Calculated properties

| Formula | Symmetry | System | Method | Remark | Result |
|---|---|---|---|---|---|
| a-In–Ga–Zn–O with cation ratio In:Ga:Zn = 1:1:4 | - | O atom (bonded to 1 In, 1 Ga and 1 Zn; to 2 In, 1 Ga and 1 Zn without the defect; 3.04 Å from the defect) at an O vacancy holding two H (charge 0; as two H on metals; the missing O was bonded to 1 Ga and 2 Zn; nearest metals Zn at 1.8 Å, Zn at 1.9 Å, Ga at 2.4 Å, Zn at 3.3 Å and Ga at 3.3 Å) | r²SCAN | not checked against measurements; a learned potential made the glass; with the core hole its sign may differ | initial-state contribution to the O 1s binding energy shift from the average over O atoms in the defect-free film 0.46 eV; ΔE_B(O 1s, initial state) with respect to the same site in the defect-free cell 0.18 eV |
| RhSi (rhodium silicide) | Pnma | (111) face, outer planes as cut: Rh/Rh/Si/Rh at depths of 0.0/0.2/1.1/1.2 Å, axes: 5.6 × 3.1 × 6.4 Å | rev-vdW-DF2 | not checked against measurements | work function 4.71 eV |
| *SiH2Cl → *SiHCl + *H on NiSi2(111) (Si-terminated) | - | - | harmonic transition-state theory on r2SCAN+rVV10//rev-vdW-DF2 | the same calculation in rev-vdW-DF2 missed its lab check on barriers | 200 °C forward rate constant, log10(k/s⁻¹) 4.3; 300 °C forward rate constant, log10(k/s⁻¹) 5.7; 400 °C forward rate constant, log10(k/s⁻¹) 6.6; log10 of the reverse rate constant in s⁻¹ at 300 °C, per site at unit coverages 6.3 |
| conversion of [Cu(H2O)6]²⁺ to dissolved [Cu(C2H2O2S)(H2O)3] in water with uptake of one C2H2O2S²⁻ and loss of 3 H2O | - | ligand, in any protonation state: thioglycolate | LC-ωPBE-D3(BJ)/SMD//B3LYP-D4 with no outer waters | the same calculation in ωB97M-V/SMD missed its lab check; the method's mean absolute error on like measurements is 8.8 log units | lg K for complex formation at 25 °C 36.8 |